Task: estimate the GLLB-SC result for W3MoSe5Te3 (P3m1, No. 156) (+4.5% shear strain between [11-20] and [0001]) (remark: doubtful).
Answer: directionally averaged hole effective mass (harmonic mean) 0.755 mₑ

Task: estimate the PBE result for MgLaAlO4 (I4mm, No. 107).
Answer: directionally averaged hole effective mass (harmonic mean) 1.766 mₑ

Task: estimate the WC result for PbZnSSe (R3m, No. 160).
Answer: directionally averaged hole effective mass (harmonic mean) 0.623 mₑ

Task: estimate the PBE result for Ca2CrMoO8 (I-4m2, No. 119) (remark: doubtful).
Answer: directionally averaged hole effective mass (harmonic mean) 8.293 mₑ

Task: estimate the PBEsol result for BaSrTi2O6 (Amm2, No. 38) (at 8 GPa) (remark: doubtful).
Answer: directionally averaged hole effective mass (harmonic mean) 1.117 mₑ

Q: What does PBE+D4 give for quartz (SiO2) (P3_121, No. 152) (-0.75% biaxial strain in the (0001) plane) (remark: doubtful)?
A: The directionally averaged hole effective mass (harmonic mean) is 3.443 mₑ.

Task: estimate the PBE result for KGaSe2 (I-42d, No. 122).
Answer: directionally averaged hole effective mass (harmonic mean) 0.596 mₑ, single-crystal elastic constant C11 55.92 GPa, single-crystal elastic constant C12 18.97 GPa, single-crystal elastic constant C13 17.54 GPa and single-crystal elastic constant C33 20.75 GPa

Q: What does PBEsol give for a sheet of CsF?
A: The directionally averaged hole effective mass (harmonic mean) is 1.286 mₑ.

Task: estimate the r²SCAN result for Ge3SiO8 (C2, No. 5) (-1% biaxial strain in the (001) plane).
Answer: directionally averaged hole effective mass (harmonic mean) 2.628 mₑ, strain energy 0.848 meV/atom and avg. in-plane stress (+ = tension) -0.568 GPa

Q: What does PBE+D3(BJ) give for SnPtS4 (C2/m, No. 12)?
A: The directionally averaged hole effective mass (harmonic mean) is 0.865 mₑ.

Q: What does PBE+D3(BJ) give for Al2B2N3As (Pmm2, No. 25) (remark: doubtful)?
A: The directionally averaged hole effective mass (harmonic mean) is 0.401 mₑ.

Task: estimate the PBE result for HfZrSnO6 (P3m1, No. 156).
Answer: directionally averaged hole effective mass (harmonic mean) 0.986 mₑ

Q: What does PBEsol give for CdS (P6_3mc, No. 186)?
A: The directionally averaged hole effective mass (harmonic mean) is 0.287 mₑ.
As measured, CdS (wurtzite, P63mc) has a hole mass of 0.8 m_e.

Task: estimate the r²SCAN+rVV10 result for NaSb2NbO6 (P4mm).
Answer: directionally averaged hole effective mass (harmonic mean) 1.123 mₑ

Task: estimate the PBE+D3(BJ) result for Mo2SSe3 (P3m1, No. 156) (+3% shear strain between [1-100] and [11-20]).
Answer: directionally averaged hole effective mass (harmonic mean) 0.887 mₑ, strain energy 4.069 meV/atom and shear stress 2.282 GPa

Task: estimate the vdW-DF-C09 result for Ba2AlTaO6 (P4/mmm, No. 123).
Answer: directionally averaged hole effective mass (harmonic mean) 1.354 mₑ